amorphous In-Ga-Zn-O (In:Ga:Zn = 1:4:1), O atom (bonded to 2 Ga and 1 Zn; 3.12 Å from the defect) at interstitial H (charge -1; as a hydroxyl; nearest metals Zn at 2.3 Å, Ga at 2.3 Å, In at 2.5 Å, Ga at 2.8 Å and Ga at 3.0 Å) | DFT-r2SCAN (remark: not checked against measurements; a learned potential made the glass; metals trap two of the electrons, and in HSE06 such forms are almost never as stable as charge +1; without the cell's charged background, about 0.2 eV higher per unit of positive charge; with the core hole its sign may differ) | initial-state O 1s binding-energy shift (relative to its element's mean in the defect-free film): -0.21 eV | initial-state O 1s binding-energy shift (relative to the same atom without the defect): -0.06 eV
amorphous In-Ga mixed oxide with a molar In-to-Ga ratio of 2:1, O atom (bonded to 4 In; 2.55 Å from the defect) at interstitial H (charge -1; as H on metal; nearest metals In at 1.8 Å, In at 2.0 Å, In at 3.0 Å, In at 3.4 Å and Ga at 3.5 Å) | DFT-r2SCAN (remark: not checked against measurements; a learned potential made the glass; usually not the lowest form at this charge; includes a lasting rearrangement of the glass; without the cell's charged background, about 0.2 eV higher per unit of positive charge; with the core hole its sign may differ) | initial-state O 1s binding-energy shift (relative to its element's mean in the defect-free film): -0.25 eV | initial-state O 1s binding-energy shift (relative to the same atom without the defect): -0.31 eV
amorphous Ga-Zn mixed oxide with a molar Ga-to-Zn ratio of 1:2, O atom (bonded to 1 Ga and 2 Zn; to 1 Ga and 3 Zn without the defect; 3.46 Å from the defect) at interstitial H (charge -1; as a hydroxyl; nearest metals Zn at 2.2 Å, Zn at 2.4 Å, Zn at 2.5 Å, Zn at 2.6 Å and Zn at 2.7 Å) | DFT-r2SCAN (remark: not checked against measurements; a learned potential made the glass; metals trap two of the electrons, and in HSE06 such forms are almost never as stable as charge +1; includes a lasting rearrangement of the glass; without the cell's charged background, about 0.2 eV higher per unit of positive charge; with the core hole its sign may differ) | initial-state O 1s binding-energy shift (relative to its element's mean in the defect-free film): -0.70 eV | initial-state O 1s binding-energy shift (relative to the same atom without the defect): -0.17 eV
amorphous Ga-Zn mixed oxide with a molar Ga-to-Zn ratio of 5:1, O atom (bonded to 3 Ga; 2.96 Å from the defect) at an O vacancy holding two H (charge 0; as two H on metals; the missing O was bonded to 3 Ga; nearest metals Ga at 1.7 Å, Ga at 1.9 Å, Ga at 2.0 Å, Ga at 3.2 Å and Zn at 3.2 Å) | DFT-r2SCAN (remark: not checked against measurements; a learned potential made the glass; includes a lasting rearrangement of the glass; with the core hole its sign may differ) | initial-state O 1s binding-energy shift (relative to its element's mean in the defect-free film): -0.13 eV | initial-state O 1s binding-energy shift (relative to the same atom without the defect): -0.07 eV
amorphous In-Ga-Zn-O (In:Ga:Zn = 1:3:6), O atom (bonded to 2 In and 2 Zn; 3.58 Å from the defect) at interstitial H (charge -1; as a hydroxyl; nearest metals Ga at 2.3 Å, Zn at 2.3 Å, Zn at 2.6 Å, Zn at 2.7 Å and Zn at 2.8 Å) | DFT-r2SCAN (remark: not checked against measurements; a learned potential made the glass; metals trap two of the electrons, and in HSE06 such forms are almost never as stable as charge +1; without the cell's charged background, about 0.2 eV higher per unit of positive charge; with the core hole its sign may differ) | initial-state O 1s binding-energy shift (relative to its element's mean in the defect-free film): 0.14 eV | initial-state O 1s binding-energy shift (relative to the same atom without the defect): -0.04 eV
amorphous Ga-Zn mixed oxide with a molar Ga-to-Zn ratio of 1:1, O atom (bonded to 1 Ga and 2 Zn; 3.90 Å from the defect) at interstitial H (charge +1; as a hydroxyl; nearest metals Ga at 2.4 Å, Ga at 2.5 Å, Ga at 2.6 Å, Zn at 2.9 Å and Zn at 3.1 Å) | DFT-r2SCAN (remark: not checked against measurements; a learned potential made the glass; includes a lasting rearrangement of the glass; without the cell's charged background, about 0.2 eV higher per unit of positive charge; with the core hole its sign may differ) | initial-state O 1s binding-energy shift (relative to its element's mean in the defect-free film): -0.61 eV | initial-state O 1s binding-energy shift (relative to the same atom without the defect): -0.07 eV
amorphous In-Ga-Zn-O (In:Ga:Zn = 5:1:3), O atom (bonded to 3 In and 1 Zn; to 3 In without the defect; 3.63 Å from the defect) at an O vacancy with one H 3.7 Å away (charge +1; as H on metal; the missing O was bonded to 3 In and 1 Zn; the metals nearest to the vacant site are Zn at 1.6 Å, In at 2.1 Å, In at 2.6 Å, Zn at 3.0 Å and In at 3.0 Å) | DFT-r2SCAN (remark: not checked against measurements; a learned potential made the glass; without the cell's charged background, about 0.2 eV higher per unit of positive charge; with the core hole its sign may differ) | initial-state O 1s binding-energy shift (relative to its element's mean in the defect-free film): -0.34 eV | initial-state O 1s binding-energy shift (relative to the same atom without the defect): -0.09 eV
amorphous In-Zn oxide (In:Zn = 1:1), O atom (bonded to 4 Zn; 3.35 Å from the defect) at an O vacancy (charge 0; the missing O was bonded to 1 In and 2 Zn; nearest metals Zn at 1.4 Å, Zn at 1.7 Å, In at 1.9 Å, Zn at 3.4 Å and Zn at 3.5 Å) | DFT-r2SCAN (remark: not checked against measurements; a learned potential made the glass; with the core hole its sign may differ) | initial-state O 1s binding-energy shift (relative to its element's mean in the defect-free film): 0.06 eV | initial-state O 1s binding-energy shift (relative to the same atom without the defect): 0.00 eV
amorphous InGaZnO4 of low density (4.75 g/cm³), O atom (bonded to 3 In; 3.38 Å from the defect) at an O vacancy with one H 3.0 Å away (charge -1; as H on metal; the missing O was bonded to 2 In and 1 Zn; the metals nearest to the vacant site are In at 1.4 Å, In at 2.4 Å, Zn at 2.6 Å, Ga at 3.1 Å and In at 3.7 Å) | DFT-r2SCAN (remark: not checked against measurements; a learned potential made the glass; metals trap two of the electrons, and in HSE06 such forms are almost never as stable as charge +1; without the cell's charged background, about 0.2 eV higher per unit of positive charge; with the core hole its sign may differ) | initial-state O 1s binding-energy shift (relative to its element's mean in the defect-free film): -0.06 eV | initial-state O 1s binding-energy shift (relative to the same atom without the defect): -0.09 eV
Ga2O3 in the amorphous phase, O atom (bonded to 3 Ga; 2.93 Å from the defect) at an O vacancy holding two H (charge +2; as one H on metal and a hydroxyl; the missing O was bonded to 3 Ga; nearest metals Ga at 1.8 Å, Ga at 1.8 Å, Ga at 2.3 Å, Ga at 2.9 Å and Ga at 3.3 Å) | DFT-r2SCAN (remark: not checked against measurements; a learned potential made the glass; without the cell's charged background, about 0.2 eV higher per unit of positive charge; with the core hole its sign may differ) | initial-state O 1s binding-energy shift (relative to its element's mean in the defect-free film): -0.04 eV | initial-state O 1s binding-energy shift (relative to the same atom without the defect): 0.19 eV
amorphous In-Zn mixed oxide with a molar In-to-Zn ratio of 2:1, O atom (bonded to 3 In and 1 Zn; 3.88 Å from the defect) at an O vacancy (charge +2; the missing O was bonded to 2 In and 1 Zn; nearest metals In at 2.1 Å, Zn at 2.4 Å, In at 3.0 Å, Zn at 3.0 Å and In at 3.2 Å) | DFT-r2SCAN (remark: not checked against measurements; a learned potential made the glass; includes a lasting rearrangement of the glass; without the cell's charged background, about 0.2 eV higher per unit of positive charge; with the core hole its sign may differ) | initial-state O 1s binding-energy shift (relative to its element's mean in the defect-free film): 0.18 eV | initial-state O 1s binding-energy shift (relative to the same atom without the defect): 0.01 eV
amorphous In-Ga-Zn-O (In:Ga:Zn = 2:3:1), O atom (bonded to 2 In and 1 Ga; 3.96 Å from the defect) at an O vacancy holding one H (charge +1; as H on metal; the missing O was bonded to 1 In and 2 Ga; nearest metals Ga at 1.8 Å, In at 1.9 Å, Ga at 2.8 Å, Ga at 3.3 Å and Ga at 3.4 Å) | DFT-r2SCAN (remark: not checked against measurements; a learned potential made the glass; without the cell's charged background, about 0.2 eV higher per unit of positive charge; with the core hole its sign may differ) | initial-state O 1s binding-energy shift (relative to its element's mean in the defect-free film): -0.17 eV | initial-state O 1s binding-energy shift (relative to the same atom without the defect): -0.14 eV
amorphous In-Ga-Zn-O (In:Ga:Zn = 3:1:1), O atom (neighbours Ga at 1.94 Å (which has 4 O), Zn at 2.06 Å (4 O), In at 2.20 Å (5 O), In at 2.40 Å (5 O); 2.63 Å from the defect) at an O vacancy (charge +2; the missing O was bonded to 3 In; nearest metals In at 2.2 Å, In at 2.5 Å, In at 3.1 Å, Ga at 3.5 Å and In at 3.5 Å) | DFT-r2SCAN (remark: not checked against measurements; a learned potential made the glass; without the cell's charged background, about 0.2 eV higher per unit of positive charge; with the core hole its sign may differ) | initial-state O 1s binding-energy shift (relative to its element's mean in the defect-free film): 0.86 eV | initial-state O 1s binding-energy shift (relative to the same atom without the defect): 0.66 eV
amorphous In-Ga-Zn-O (In:Ga:Zn = 2:1:3), O atom (bonded to 1 In and 2 Ga; 3.36 Å from the defect) at an O vacancy holding two H (charge +2; as one H on metal and a hydroxyl; the missing O was bonded to 3 In and 1 Zn; nearest metals In at 2.1 Å, In at 2.1 Å, Zn at 2.5 Å, In at 2.6 Å and Zn at 3.2 Å) | DFT-r2SCAN (remark: not checked against measurements; a learned potential made the glass; without the cell's charged background, about 0.2 eV higher per unit of positive charge; with the core hole its sign may differ) | initial-state O 1s binding-energy shift (relative to its element's mean in the defect-free film): 0.42 eV | initial-state O 1s binding-energy shift (relative to the same atom without the defect): 0.32 eV
amorphous In-Ga-Zn oxide (In:Ga:Zn = 2:1:2), O atom (bonded to 1 In, 1 Ga and 1 Zn; 2.99 Å from the defect) at interstitial H (charge +1; as a hydroxyl; nearest metals Zn at 2.5 Å, Zn at 2.5 Å, Ga at 2.5 Å, In at 2.7 Å and In at 3.2 Å) | DFT-r2SCAN (remark: not checked against measurements; a learned potential made the glass; without the cell's charged background, about 0.2 eV higher per unit of positive charge; with the core hole its sign may differ) | initial-state O 1s binding-energy shift (relative to its element's mean in the defect-free film): -0.02 eV | initial-state O 1s binding-energy shift (relative to the same atom without the defect): 0.24 eV
amorphous In-Ga-Zn oxide (In:Ga:Zn = 1:1:4), O atom (bonded to 2 In and 2 Zn; 3.44 Å from the defect) at an O vacancy (charge 0; the missing O was bonded to 2 In and 2 Zn; nearest metals In at 1.5 Å, Zn at 1.8 Å, Zn at 2.2 Å, Ga at 3.0 Å and In at 3.1 Å) | DFT-r2SCAN (remark: not checked against measurements; a learned potential made the glass; with the core hole its sign may differ) | initial-state O 1s binding-energy shift (relative to its element's mean in the defect-free film): -0.37 eV | initial-state O 1s binding-energy shift (relative to the same atom without the defect): -0.03 eV
amorphous In-Zn mixed oxide with a molar In-to-Zn ratio of 5:1, O atom (bonded to 3 In; 3.16 Å from the defect) at an O vacancy holding one H (charge +1; as H on metal; the missing O was bonded to 3 In; nearest metals In at 1.9 Å, In at 2.0 Å, In at 2.1 Å, Zn at 3.5 Å and In at 3.5 Å) | DFT-r2SCAN (remark: not checked against measurements; a learned potential made the glass; without the cell's charged background, about 0.2 eV higher per unit of positive charge; with the core hole its sign may differ) | initial-state O 1s binding-energy shift (relative to its element's mean in the defect-free film): -0.42 eV | initial-state O 1s binding-energy shift (relative to the same atom without the defect): 0.07 eV
amorphous In-Ga mixed oxide with a molar In-to-Ga ratio of 3:1, O atom (bonded to 2 In and 1 Ga; 3.27 Å from the defect) at an O vacancy (charge 0; the missing O was bonded to 3 In and 1 Ga; nearest metals In at 1.7 Å, In at 2.0 Å, Ga at 2.4 Å, In at 2.7 Å and In at 3.6 Å) | DFT-r2SCAN (remark: not checked against measurements; a learned potential made the glass; with the core hole its sign may differ) | initial-state O 1s binding-energy shift (relative to its element's mean in the defect-free film): -0.31 eV | initial-state O 1s binding-energy shift (relative to the same atom without the defect): -0.07 eV
amorphous In2O3, O atom (bonded to 4 In; 3.65 Å from the defect) at an O vacancy (charge 0; the missing O was bonded to 3 In; nearest metals In at 1.9 Å, In at 2.0 Å, In at 2.3 Å, In at 2.5 Å and In at 3.4 Å) | DFT-r2SCAN (remark: not checked against measurements; a learned potential made the glass; it may ionize in a larger cell; includes a lasting rearrangement of the glass; with the core hole its sign may differ) | initial-state O 1s binding-energy shift (relative to its element's mean in the defect-free film): 0.44 eV | initial-state O 1s binding-energy shift (relative to the same atom without the defect): 0.20 eV
amorphous In-Ga-Zn oxide (In:Ga:Zn = 2:1:1), O atom (bonded to 2 In and 2 Zn; to 2 In and 1 Zn without the defect; 2.66 Å from the defect) at an O vacancy with one H 3.4 Å away (charge -1; as H on metal; the missing O was bonded to 3 In and 1 Zn; the metals nearest to the vacant site are Ga at 1.6 Å, In at 1.7 Å, In at 2.4 Å, Zn at 3.0 Å and In at 3.6 Å) | DFT-r2SCAN (remark: not checked against measurements; a learned potential made the glass; metals trap two of the electrons, and in HSE06 such forms are almost never as stable as charge +1; without the cell's charged background, about 0.2 eV higher per unit of positive charge; with the core hole its sign may differ) | initial-state O 1s binding-energy shift (relative to its element's mean in the defect-free film): -0.63 eV | initial-state O 1s binding-energy shift (relative to the same atom without the defect): 0.10 eV
amorphous In-Zn oxide (In:Zn = 1:3), O atom (bonded to 1 In and 3 Zn; 2.76 Å from the defect) at interstitial H (charge -1; as H on metal; nearest metals In at 1.8 Å, Zn at 2.5 Å, Zn at 2.6 Å, Zn at 2.7 Å and Zn at 3.2 Å) | DFT-r2SCAN (remark: not checked against measurements; a learned potential made the glass; usually not the lowest form at this charge; without the cell's charged background, about 0.2 eV higher per unit of positive charge; with the core hole its sign may differ) | initial-state O 1s binding-energy shift (relative to its element's mean in the defect-free film): 0.05 eV | initial-state O 1s binding-energy shift (relative to the same atom without the defect): -0.44 eV
amorphous In-Ga-Zn oxide (In:Ga:Zn = 3:2:1), O atom (bonded to 2 In, 1 Ga and 1 Zn; to 3 In and 1 Zn without the defect; 3.40 Å from the defect) at an O vacancy holding two H (charge +2; as one H on metal and a hydroxyl; the missing O was bonded to 3 In and 1 Ga; nearest metals In at 2.1 Å, In at 2.2 Å, Ga at 2.4 Å, In at 2.4 Å and Ga at 3.7 Å) | DFT-r2SCAN (remark: not checked against measurements; a learned potential made the glass; without the cell's charged background, about 0.2 eV higher per unit of positive charge; with the core hole its sign may differ) | initial-state O 1s binding-energy shift (relative to its element's mean in the defect-free film): 0.17 eV | initial-state O 1s binding-energy shift (relative to the same atom without the defect): 0.36 eV
amorphous In-Ga-Zn oxide (In:Ga:Zn = 1:2:1), O atom (bonded to 2 In and 1 Ga; 2.56 Å from the defect) at an O vacancy (charge 0; the missing O was bonded to 1 In and 2 Ga; nearest metals Ga at 1.5 Å, Ga at 1.6 Å, In at 2.3 Å, Zn at 2.9 Å and Zn at 2.9 Å) | DFT-r2SCAN (remark: not checked against measurements; a learned potential made the glass; with the core hole its sign may differ) | initial-state O 1s binding-energy shift (relative to its element's mean in the defect-free film): -0.11 eV | initial-state O 1s binding-energy shift (relative to the same atom without the defect): 0.14 eV
amorphous In-Zn mixed oxide with a molar In-to-Zn ratio of 1:2, O atom (bonded to 4 Zn; 3.76 Å from the defect) at an O vacancy holding two H (charge 0; as two H on metals; the missing O was bonded to 1 In and 3 Zn; nearest metals Zn at 1.8 Å, In at 1.8 Å, Zn at 2.2 Å, Zn at 2.7 Å and In at 3.2 Å) | DFT-r2SCAN (remark: not checked against measurements; a learned potential made the glass; with the core hole its sign may differ) | initial-state O 1s binding-energy shift (relative to its element's mean in the defect-free film): -0.16 eV | initial-state O 1s binding-energy shift (relative to the same atom without the defect): 0.10 eV
amorphous Ga-Zn mixed oxide with a molar Ga-to-Zn ratio of 2:1, O atom (bonded to 1 Ga and 2 Zn; 2.78 Å from the defect) at an O vacancy holding two H (charge +2; as one H on metal and a hydroxyl; the missing O was bonded to 2 Ga and 1 Zn; nearest metals Ga at 1.8 Å, Ga at 1.9 Å, Zn at 3.2 Å, Ga at 3.4 Å and Ga at 3.5 Å) | DFT-r2SCAN (remark: not checked against measurements; a learned potential made the glass; without the cell's charged background, about 0.2 eV higher per unit of positive charge; with the core hole its sign may differ) | initial-state O 1s binding-energy shift (relative to its element's mean in the defect-free film): -0.68 eV | initial-state O 1s binding-energy shift (relative to the same atom without the defect): 0.12 eV
amorphous In-Ga mixed oxide with a molar In-to-Ga ratio of 1:5, O atom (bonded to 2 Ga; to 3 Ga without the defect; 2.31 Å from the defect) at an O vacancy (charge +2; the missing O was bonded to 3 Ga; nearest metals Ga at 1.6 Å, Ga at 2.4 Å, Ga at 3.1 Å, In at 3.3 Å and Ga at 3.6 Å) | DFT-r2SCAN (remark: not checked against measurements; a learned potential made the glass; includes a lasting rearrangement of the glass; without the cell's charged background, about 0.2 eV higher per unit of positive charge; with the core hole its sign may differ) | initial-state O 1s binding-energy shift (relative to its element's mean in the defect-free film): -0.62 eV | initial-state O 1s binding-energy shift (relative to the same atom without the defect): -0.44 eV
amorphous Ga-Zn mixed oxide with a molar Ga-to-Zn ratio of 1:5, O atom (bonded to 4 Zn; 3.19 Å from the defect) at interstitial H (charge +1; as a hydroxyl; nearest metals Zn at 2.4 Å, Zn at 2.5 Å, Zn at 2.6 Å, Zn at 2.8 Å and Zn at 2.8 Å) | DFT-r2SCAN (remark: not checked against measurements; a learned potential made the glass; without the cell's charged background, about 0.2 eV higher per unit of positive charge; with the core hole its sign may differ) | initial-state O 1s binding-energy shift (relative to its element's mean in the defect-free film): -0.02 eV | initial-state O 1s binding-energy shift (relative to the same atom without the defect): 0.02 eV
amorphous In-Zn mixed oxide with a molar In-to-Zn ratio of 1:5, O atom (bonded to 2 In and 2 Zn; 3.40 Å from the defect) at an O vacancy with one H 3.5 Å away (charge -1; as H on metal; the missing O was bonded to 1 In and 3 Zn; the metals nearest to the vacant site are In at 1.6 Å, Zn at 1.9 Å, Zn at 2.6 Å, Zn at 2.6 Å and Zn at 3.0 Å) | DFT-r2SCAN (remark: not checked against measurements; a learned potential made the glass; metals trap two of the electrons, and in HSE06 such forms are almost never as stable as charge +1; includes a lasting rearrangement of the glass; without the cell's charged background, about 0.2 eV higher per unit of positive charge; with the core hole its sign may differ) | initial-state O 1s binding-energy shift (relative to its element's mean in the defect-free film): 0.12 eV | initial-state O 1s binding-energy shift (relative to the same atom without the defect): 0.11 eV
amorphous In-Ga-Zn-O (In:Ga:Zn = 4:1:1), O atom (neighbours Ga at 1.82 Å (which has 4 O), In at 2.10 Å (4 O), In at 2.14 Å (5 O); 2.39 Å from the defect) at an O vacancy (charge 0; the missing O was bonded to 2 In and 1 Ga; nearest metals Ga at 1.6 Å, In at 1.8 Å, In at 2.5 Å, In at 3.3 Å and In at 3.5 Å) | DFT-r2SCAN (remark: not checked against measurements; a learned potential made the glass; with the core hole its sign may differ) | initial-state O 1s binding-energy shift (relative to its element's mean in the defect-free film): 0.30 eV | initial-state O 1s binding-energy shift (relative to the same atom without the defect): 0.39 eV
amorphous In-Ga-Zn oxide (In:Ga:Zn = 3:1:2), O atom (bonded to 1 In and 2 Ga; 3.28 Å from the defect) at an O vacancy holding one H (charge -1; as H on metal; the missing O was bonded to 1 In and 2 Zn; nearest metals Zn at 1.8 Å, Zn at 2.0 Å, In at 2.1 Å, In at 3.3 Å and Ga at 3.4 Å) | DFT-r2SCAN (remark: not checked against measurements; a learned potential made the glass; it may ionize in a larger cell; metals trap two of the electrons, and in HSE06 such forms are almost never as stable as charge +1; without the cell's charged background, about 0.2 eV higher per unit of positive charge; with the core hole its sign may differ) | initial-state O 1s binding-energy shift (relative to its element's mean in the defect-free film): 0.49 eV | initial-state O 1s binding-energy shift (relative to the same atom without the defect): -0.25 eV
amorphous In-Ga oxide (In:Ga = 1:2), O atom (bonded to 2 In and 1 Ga; 2.65 Å from the defect) at an O vacancy holding two H (charge +2; as one H on metal and a hydroxyl; the missing O was bonded to 1 In and 2 Ga; nearest metals Ga at 1.9 Å, In at 2.2 Å, Ga at 2.5 Å, Ga at 2.8 Å and Ga at 3.6 Å) | DFT-r2SCAN (remark: not checked against measurements; a learned potential made the glass; without the cell's charged background, about 0.2 eV higher per unit of positive charge; with the core hole its sign may differ) | initial-state O 1s binding-energy shift (relative to its element's mean in the defect-free film): -0.24 eV | initial-state O 1s binding-energy shift (relative to the same atom without the defect): 0.07 eV
amorphous In-Ga-Zn-O (In:Ga:Zn = 10:1:1), O atom (bonded to 1 In and 2 Ga; 2.77 Å from the defect) at an O vacancy holding two H (charge 0; as two H on metals; the missing O was bonded to 2 Ga and 1 Zn; nearest metals Ga at 1.6 Å, Ga at 2.1 Å, Zn at 2.1 Å, Ga at 3.2 Å and In at 3.5 Å) | DFT-r2SCAN (remark: not checked against measurements; a learned potential made the glass; includes a lasting rearrangement of the glass; with the core hole its sign may differ) | initial-state O 1s binding-energy shift (relative to its element's mean in the defect-free film): -0.20 eV | initial-state O 1s binding-energy shift (relative to the same atom without the defect): -0.16 eV